Calculated properties

- SrCaSi (Pnma): r2SCAN lattice thermal conductivity along the a axis at 300 K from the Boltzmann transport equation with r2SCAN 2.33 W/m-K, κ_lat,b (300 K, BTE, r2SCAN) 2.57 W/m-K, κ_L,c(300 K) from DFT (r2SCAN) + phonon BTE 2.49 W/m-K, Λ at κ_cum/κ_L = 0.5 (r2SCAN phonon BTE, 300 K) 32.9 nm, isotopically pure average lattice thermal conductivity at 300 K (r2SCAN, BTE) 2.48 W/m-K, four-phonon contribution to the total scattering rate of heat-carrying phonons at 300 K (BTE, r2SCAN) 8.0 %
- Li2CdGeO4 (Pmn2_1): r2SCAN lattice thermal conductivity along the a axis at 300 K from the Boltzmann transport equation with r2SCAN 10.33 W/m-K, κ_lat,b (300 K, BTE, r2SCAN) 4.25 W/m-K, κ_L,c(300 K) from DFT (r2SCAN) + phonon BTE 6.51 W/m-K, Λ at κ_cum/κ_L = 0.5 (r2SCAN phonon BTE, 300 K) 60.6 nm, isotopically pure average lattice thermal conductivity at 300 K (r2SCAN, BTE) 7.21 W/m-K, four-phonon contribution to the total scattering rate of heat-carrying phonons at 300 K (BTE, r2SCAN) 6.0 %
- ZnAlAsS (R3m): r2SCAN lattice thermal conductivity along the a axis at 300 K from the Boltzmann transport equation with r2SCAN 17.54 W/m-K, κ_lat,b (300 K, BTE, r2SCAN) 17.54 W/m-K, κ_L,c(300 K) from DFT (r2SCAN) + phonon BTE 17.58 W/m-K, Λ at κ_cum/κ_L = 0.5 (r2SCAN phonon BTE, 300 K) 181.4 nm, isotopically pure average lattice thermal conductivity at 300 K (r2SCAN, BTE) 18.11 W/m-K, four-phonon contribution to the total scattering rate of heat-carrying phonons at 300 K (BTE, r2SCAN) 11.4 %
- Cd2Sn2AsP3 (C2): r2SCAN lattice thermal conductivity along the a axis at 300 K from the Boltzmann transport equation with r2SCAN 12.68 W/m-K, κ_lat,b (300 K, BTE, r2SCAN) 11.35 W/m-K, κ_L,c(300 K) from DFT (r2SCAN) + phonon BTE 12.57 W/m-K, Λ at κ_cum/κ_L = 0.5 (r2SCAN phonon BTE, 300 K) 332.8 nm, isotopically pure average lattice thermal conductivity at 300 K (r2SCAN, BTE) 12.58 W/m-K, four-phonon contribution to the total scattering rate of heat-carrying phonons at 300 K (BTE, r2SCAN) 16.2 %
- HgCd2Se3 (Cc): r²SCAN+rVV10 lattice thermal conductivity along the a axis at 300 K from the Boltzmann transport equation with r2SCAN 0.72 W/m-K, κ_lat,b (300 K, BTE, r2SCAN) 0.64 W/m-K, κ_L,c(300 K) from DFT (r2SCAN) + phonon BTE 0.76 W/m-K, Λ at κ_cum/κ_L = 0.5 (r2SCAN phonon BTE, 300 K) 7.0 nm, isotopically pure average lattice thermal conductivity at 300 K (r2SCAN, BTE) 0.71 W/m-K, four-phonon contribution to the total scattering rate of heat-carrying phonons at 300 K (BTE, r2SCAN) 36.9 %
- CsAgTe3 (C2/c): r²SCAN+rVV10 lattice thermal conductivity along the a axis at 300 K from the Boltzmann transport equation with r2SCAN 0.43 W/m-K, κ_lat,b (300 K, BTE, r2SCAN) 0.24 W/m-K, κ_L,c(300 K) from DFT (r2SCAN) + phonon BTE 0.33 W/m-K, Λ at κ_cum/κ_L = 0.5 (r2SCAN phonon BTE, 300 K) 7.5 nm, isotopically pure average lattice thermal conductivity at 300 K (r2SCAN, BTE) 0.33 W/m-K, four-phonon contribution to the total scattering rate of heat-carrying phonons at 300 K (BTE, r2SCAN) 17.1 %
- Mg2Al2Se5 (P-3m1): r²SCAN+rVV10 lattice thermal conductivity along the a axis at 300 K from the Boltzmann transport equation with r2SCAN 8.36 W/m-K, κ_lat,b (300 K, BTE, r2SCAN) 8.36 W/m-K, κ_L,c(300 K) from DFT (r2SCAN) + phonon BTE 1.07 W/m-K, Λ at κ_cum/κ_L = 0.5 (r2SCAN phonon BTE, 300 K) 28.7 nm, isotopically pure average lattice thermal conductivity at 300 K (r2SCAN, BTE) 6.17 W/m-K, four-phonon contribution to the total scattering rate of heat-carrying phonons at 300 K (BTE, r2SCAN) 7.6 %
- Ag2ZnGeTeS3 (Cm): r2SCAN lattice thermal conductivity along the a axis at 300 K from the Boltzmann transport equation with r2SCAN 1.04 W/m-K, κ_lat,b (300 K, BTE, r2SCAN) 1.35 W/m-K, κ_L,c(300 K) from DFT (r2SCAN) + phonon BTE 0.81 W/m-K, Λ at κ_cum/κ_L = 0.5 (r2SCAN phonon BTE, 300 K) 9.0 nm, isotopically pure average lattice thermal conductivity at 300 K (r2SCAN, BTE) 1.03 W/m-K, four-phonon contribution to the total scattering rate of heat-carrying phonons at 300 K (BTE, r2SCAN) 26.6 %
- CdSnO3 (Pnma): r2SCAN lattice thermal conductivity along the a axis at 300 K from the Boltzmann transport equation with r2SCAN 3.95 W/m-K, κ_lat,b (300 K, BTE, r2SCAN) 4.40 W/m-K, κ_L,c(300 K) from DFT (r2SCAN) + phonon BTE 3.83 W/m-K, Λ at κ_cum/κ_L = 0.5 (r2SCAN phonon BTE, 300 K) 32.4 nm, isotopically pure average lattice thermal conductivity at 300 K (r2SCAN, BTE) 4.10 W/m-K, four-phonon contribution to the total scattering rate of heat-carrying phonons at 300 K (BTE, r2SCAN) 25.0 %
- BeGeAsP (Cc): r2SCAN lattice thermal conductivity along the a axis at 300 K from the Boltzmann transport equation with r2SCAN 47.28 W/m-K, κ_lat,b (300 K, BTE, r2SCAN) 46.41 W/m-K, κ_L,c(300 K) from DFT (r2SCAN) + phonon BTE 50.48 W/m-K, Λ at κ_cum/κ_L = 0.5 (r2SCAN phonon BTE, 300 K) 407.1 nm, isotopically pure average lattice thermal conductivity at 300 K (r2SCAN, BTE) 51.93 W/m-K, four-phonon contribution to the total scattering rate of heat-carrying phonons at 300 K (BTE, r2SCAN) 5.0 %
- LiRhS2 (P-3m1): r2SCAN lattice thermal conductivity along the a axis at 300 K from the Boltzmann transport equation with r2SCAN 14.57 W/m-K, κ_lat,b (300 K, BTE, r2SCAN) 14.57 W/m-K, κ_L,c(300 K) from DFT (r2SCAN) + phonon BTE 1.79 W/m-K, Λ at κ_cum/κ_L = 0.5 (r2SCAN phonon BTE, 300 K) 26.9 nm, isotopically pure average lattice thermal conductivity at 300 K (r2SCAN, BTE) 10.42 W/m-K, 4-phonon to total scattering rate ratio τ_4ph⁻¹/τ_tot⁻¹ for heat-carrying modes at 300 K (r2SCAN) 12.9 %
- chalcopyrite AgInSe2: r²SCAN+rVV10 lattice thermal conductivity along the a axis at 300 K from the Boltzmann transport equation with r2SCAN 0.59 W/m-K, κ_lat,b (300 K, BTE, r2SCAN) 0.59 W/m-K, κ_L,c(300 K) from DFT (r2SCAN) + phonon BTE 0.57 W/m-K, Λ at κ_cum/κ_L = 0.5 (r2SCAN phonon BTE, 300 K) 4.4 nm, isotopically pure average lattice thermal conductivity at 300 K (r2SCAN, BTE) 0.59 W/m-K, four-phonon contribution to the total scattering rate of heat-carrying phonons at 300 K (BTE, r2SCAN) 43.6 % [lab value: thermal conductivity 3 W/(m K) (298 K)]
- LaZnPO (P4/nmm): r2SCAN lattice thermal conductivity along the a axis at 300 K from the Boltzmann transport equation with r2SCAN 10.03 W/m-K, κ_lat,b (300 K, BTE, r2SCAN) 10.03 W/m-K, κ_L,c(300 K) from DFT (r2SCAN) + phonon BTE 3.74 W/m-K, Λ at κ_cum/κ_L = 0.5 (r2SCAN phonon BTE, 300 K) 30.5 nm, isotopically pure average lattice thermal conductivity at 300 K (r2SCAN, BTE) 8.04 W/m-K, four-phonon contribution to the total scattering rate of heat-carrying phonons at 300 K (BTE, r2SCAN) 7.0 %
- Al2GeS (I-42d): r2SCAN lattice thermal conductivity along the a axis at 300 K from the Boltzmann transport equation with r2SCAN 16.33 W/m-K, κ_lat,b (300 K, BTE, r2SCAN) 16.33 W/m-K, κ_L,c(300 K) from DFT (r2SCAN) + phonon BTE 17.46 W/m-K, Λ at κ_cum/κ_L = 0.5 (r2SCAN phonon BTE, 300 K) 146.4 nm, isotopically pure average lattice thermal conductivity at 300 K (r2SCAN, BTE) 17.47 W/m-K, four-phonon contribution to the total scattering rate of heat-carrying phonons at 300 K (BTE, r2SCAN) 6.9 %
- Li2SiS3 (Cmc21): r2SCAN lattice thermal conductivity along the a axis at 300 K from the Boltzmann transport equation with r2SCAN 4.94 W/m-K, κ_lat,b (300 K, BTE, r2SCAN) 6.21 W/m-K, κ_L,c(300 K) from DFT (r2SCAN) + phonon BTE 7.41 W/m-K, Λ at κ_cum/κ_L = 0.5 (r2SCAN phonon BTE, 300 K) 70.1 nm, isotopically pure average lattice thermal conductivity at 300 K (r2SCAN, BTE) 6.25 W/m-K, four-phonon contribution to the total scattering rate of heat-carrying phonons at 300 K (BTE, r2SCAN) 14.2 %
- Cu2ZnSiTeS3 (Cm): r2SCAN lattice thermal conductivity along the a axis at 300 K from the Boltzmann transport equation with r2SCAN 6.54 W/m-K, κ_lat,b (300 K, BTE, r2SCAN) 5.10 W/m-K, κ_L,c(300 K) from DFT (r2SCAN) + phonon BTE 5.87 W/m-K, Λ at κ_cum/κ_L = 0.5 (r2SCAN phonon BTE, 300 K) 138.2 nm, isotopically pure average lattice thermal conductivity at 300 K (r2SCAN, BTE) 5.77 W/m-K, four-phonon contribution to the total scattering rate of heat-carrying phonons at 300 K (BTE, r2SCAN) 12.2 %
- BiIrS (P213): r2SCAN lattice thermal conductivity along the a axis at 300 K from the Boltzmann transport equation with r2SCAN 16.03 W/m-K, κ_lat,b (300 K, BTE, r2SCAN) 16.03 W/m-K, κ_L,c(300 K) from DFT (r2SCAN) + phonon BTE 16.03 W/m-K, Λ at κ_cum/κ_L = 0.5 (r2SCAN phonon BTE, 300 K) 154.5 nm, isotopically pure average lattice thermal conductivity at 300 K (r2SCAN, BTE) 16.14 W/m-K, four-phonon contribution to the total scattering rate of heat-carrying phonons at 300 K (BTE, r2SCAN) 5.4 %
- karrooite (MgTi2O5) (Cmcm): r2SCAN lattice thermal conductivity along the a axis at 300 K from the Boltzmann transport equation with r2SCAN 10.85 W/m-K, κ_lat,b (300 K, BTE, r2SCAN) 9.21 W/m-K, κ_L,c(300 K) from DFT (r2SCAN) + phonon BTE 9.62 W/m-K, Λ at κ_cum/κ_L = 0.5 (r2SCAN phonon BTE, 300 K) 65.8 nm, isotopically pure average lattice thermal conductivity at 300 K (r2SCAN, BTE) 9.93 W/m-K, four-phonon contribution to the total scattering rate of heat-carrying phonons at 300 K (BTE, r2SCAN) 7.6 %
- ZnHfN2 (P3m1): r2SCAN lattice thermal conductivity along the a axis at 300 K from the Boltzmann transport equation with r2SCAN 9.46 W/m-K, κ_lat,b (300 K, BTE, r2SCAN) 9.46 W/m-K, κ_L,c(300 K) from DFT (r2SCAN) + phonon BTE 6.99 W/m-K, Λ at κ_cum/κ_L = 0.5 (r2SCAN phonon BTE, 300 K) 32.6 nm, isotopically pure average lattice thermal conductivity at 300 K (r2SCAN, BTE) 8.75 W/m-K, four-phonon contribution to the total scattering rate of heat-carrying phonons at 300 K (BTE, r2SCAN) 9.1 %
- GeAsSe (Pnna): r²SCAN+rVV10 lattice thermal conductivity along the a axis at 300 K from the Boltzmann transport equation with r2SCAN 4.83 W/m-K, κ_lat,b (300 K, BTE, r2SCAN) 5.25 W/m-K, κ_L,c(300 K) from DFT (r2SCAN) + phonon BTE 0.80 W/m-K, Λ at κ_cum/κ_L = 0.5 (r2SCAN phonon BTE, 300 K) 48.4 nm, isotopically pure average lattice thermal conductivity at 300 K (r2SCAN, BTE) 3.74 W/m-K, four-phonon contribution to the total scattering rate of heat-carrying phonons at 300 K (BTE, r2SCAN) 10.4 %
- Ca5Sb2Te2 (Cmce): r2SCAN lattice thermal conductivity along the a axis at 300 K from the Boltzmann transport equation with r2SCAN 1.00 W/m-K, κ_lat,b (300 K, BTE, r2SCAN) 0.83 W/m-K, κ_L,c(300 K) from DFT (r2SCAN) + phonon BTE 0.98 W/m-K, Λ at κ_cum/κ_L = 0.5 (r2SCAN phonon BTE, 300 K) 13.0 nm, isotopically pure average lattice thermal conductivity at 300 K (r2SCAN, BTE) 0.94 W/m-K, four-phonon contribution to the total scattering rate of heat-carrying phonons at 300 K (BTE, r2SCAN) 11.0 %
- LiZnPO4 (Pna2_1): r2SCAN lattice thermal conductivity along the a axis at 300 K from the Boltzmann transport equation with r2SCAN 6.28 W/m-K, κ_lat,b (300 K, BTE, r2SCAN) 8.27 W/m-K, κ_L,c(300 K) from DFT (r2SCAN) + phonon BTE 7.55 W/m-K, Λ at κ_cum/κ_L = 0.5 (r2SCAN phonon BTE, 300 K) 82.3 nm, isotopically pure average lattice thermal conductivity at 300 K (r2SCAN, BTE) 7.49 W/m-K, four-phonon contribution to the total scattering rate of heat-carrying phonons at 300 K (BTE, r2SCAN) 12.3 %
- Sc2PbS (R3m): r2SCAN (remark: without scattering by electrons; metallic, and in good metals electrons carry most of the heat; the lattice part leaves out scattering by electrons, so may be too high) lattice thermal conductivity along the a axis at 300 K from the Boltzmann transport equation with r2SCAN 4.49 W/m-K, κ_lat,b (300 K, BTE, r2SCAN) 4.49 W/m-K, κ_L,c(300 K) from DFT (r2SCAN) + phonon BTE 3.30 W/m-K, isotopically pure average lattice thermal conductivity at 300 K (r2SCAN, BTE) 4.11 W/m-K, κ_L along the highest-κ direction at 300 K (r2SCAN, BTE) 4.49 W/m-K
- Sr2Bi2O2Te3 (C2/m): r²SCAN+rVV10 lattice thermal conductivity along the a axis at 300 K from the Boltzmann transport equation with r2SCAN 0.90 W/m-K, κ_lat,b (300 K, BTE, r2SCAN) 2.48 W/m-K, κ_L,c(300 K) from DFT (r2SCAN) + phonon BTE 1.07 W/m-K, Λ at κ_cum/κ_L = 0.5 (r2SCAN phonon BTE, 300 K) 12.9 nm, isotopically pure average lattice thermal conductivity at 300 K (r2SCAN, BTE) 1.59 W/m-K, four-phonon contribution to the total scattering rate of heat-carrying phonons at 300 K (BTE, r2SCAN) 11.6 %
- Zn2SiO4-III (Pnma): r2SCAN lattice thermal conductivity along the a axis at 300 K from the Boltzmann transport equation with r2SCAN 8.83 W/m-K, κ_lat,b (300 K, BTE, r2SCAN) 12.80 W/m-K, κ_L,c(300 K) from DFT (r2SCAN) + phonon BTE 12.75 W/m-K, Λ at κ_cum/κ_L = 0.5 (r2SCAN phonon BTE, 300 K) 118.2 nm, isotopically pure average lattice thermal conductivity at 300 K (r2SCAN, BTE) 11.77 W/m-K, four-phonon contribution to the total scattering rate of heat-carrying phonons at 300 K (BTE, r2SCAN) 8.5 %
- Ge3As2P (C2/m): r²SCAN+rVV10 lattice thermal conductivity along the a axis at 300 K from the Boltzmann transport equation with r2SCAN 5.94 W/m-K, κ_lat,b (300 K, BTE, r2SCAN) 33.90 W/m-K, κ_L,c(300 K) from DFT (r2SCAN) + phonon BTE 7.94 W/m-K, Λ at κ_cum/κ_L = 0.5 (r2SCAN phonon BTE, 300 K) 95.5 nm, four-phonon contribution to the total scattering rate of heat-carrying phonons at 300 K (BTE, r2SCAN) 6.3 %, κ_L along the highest-κ direction at 300 K (r2SCAN, BTE) 33.90 W/m-K
- Cu2BeSiTe4 (I-42m): r2SCAN lattice thermal conductivity along the a axis at 300 K from the Boltzmann transport equation with r2SCAN 14.44 W/m-K, κ_lat,b (300 K, BTE, r2SCAN) 14.44 W/m-K, κ_L,c(300 K) from DFT (r2SCAN) + phonon BTE 11.26 W/m-K, Λ at κ_cum/κ_L = 0.5 (r2SCAN phonon BTE, 300 K) 154.8 nm, isotopically pure average lattice thermal conductivity at 300 K (r2SCAN, BTE) 13.86 W/m-K, four-phonon contribution to the total scattering rate of heat-carrying phonons at 300 K (BTE, r2SCAN) 13.4 %
- Nd2O2(CN2) (P-3m1): r2SCAN lattice thermal conductivity along the a axis at 300 K from the Boltzmann transport equation with r2SCAN 10.81 W/m-K, κ_lat,b (300 K, BTE, r2SCAN) 10.81 W/m-K, κ_L,c(300 K) from DFT (r2SCAN) + phonon BTE 5.22 W/m-K, Λ at κ_cum/κ_L = 0.5 (r2SCAN phonon BTE, 300 K) 30.5 nm, isotopically pure average lattice thermal conductivity at 300 K (r2SCAN, BTE) 9.09 W/m-K, four-phonon contribution to the total scattering rate of heat-carrying phonons at 300 K (BTE, r2SCAN) 17.0 %
- La5AlSi2O13 (Pm): r2SCAN lattice thermal conductivity along the a axis at 300 K from the Boltzmann transport equation with r2SCAN 1.53 W/m-K, κ_lat,b (300 K, BTE, r2SCAN) 1.35 W/m-K, κ_L,c(300 K) from DFT (r2SCAN) + phonon BTE 1.50 W/m-K, Λ at κ_cum/κ_L = 0.5 (r2SCAN phonon BTE, 300 K) 21.4 nm, isotopically pure average lattice thermal conductivity at 300 K (r2SCAN, BTE) 1.45 W/m-K, four-phonon contribution to the total scattering rate of heat-carrying phonons at 300 K (BTE, r2SCAN) 14.7 %
- Cu2MgGeTe4 (I-42m): r2SCAN lattice thermal conductivity along the a axis at 300 K from the Boltzmann transport equation with r2SCAN 6.86 W/m-K, κ_lat,b (300 K, BTE, r2SCAN) 6.86 W/m-K, κ_L,c(300 K) from DFT (r2SCAN) + phonon BTE 5.55 W/m-K, Λ at κ_cum/κ_L = 0.5 (r2SCAN phonon BTE, 300 K) 106.0 nm, isotopically pure average lattice thermal conductivity at 300 K (r2SCAN, BTE) 6.55 W/m-K, four-phonon contribution to the total scattering rate of heat-carrying phonons at 300 K (BTE, r2SCAN) 16.5 %
- Ca2AlCrO5 (Ima2): r2SCAN (remark: without scattering by spins) lattice thermal conductivity along the a axis at 300 K from the Boltzmann transport equation with r2SCAN 4.57 W/m-K, κ_lat,b (300 K, BTE, r2SCAN) 5.42 W/m-K, κ_L,c(300 K) from DFT (r2SCAN) + phonon BTE 5.45 W/m-K, isotopically pure average lattice thermal conductivity at 300 K (r2SCAN, BTE) 5.17 W/m-K, lattice thermal conductivity along the most conductive direction at 300 K (r2SCAN) 5.45 W/m-K
- CuIn3P2S2 (P-4m2): r2SCAN lattice thermal conductivity along the a axis at 300 K from the Boltzmann transport equation with r2SCAN 8.20 W/m-K, κ_lat,b (300 K, BTE, r2SCAN) 8.20 W/m-K, κ_L,c(300 K) from DFT (r2SCAN) + phonon BTE 6.40 W/m-K, Λ at κ_cum/κ_L = 0.5 (r2SCAN phonon BTE, 300 K) 128.5 nm, isotopically pure average lattice thermal conductivity at 300 K (r2SCAN, BTE) 7.62 W/m-K, four-phonon contribution to the total scattering rate of heat-carrying phonons at 300 K (BTE, r2SCAN) 21.1 %